RbNaLiH3 in Imm2 was studied in RPA@r2SCAN (remark: doubtful: the cell and its end members may not have kept one structure), where its energy of mixing from RbNa2H3 and RbLi2H3 in the Immm structure equals 18.57 meV/atom.